PET-MAD-S 1.6 (machine-learned potential) gives cubic niobium phosphide (NbP) (Fm3̄m) a ΔE (vs. I41md phase) of 458.6 meV/atom.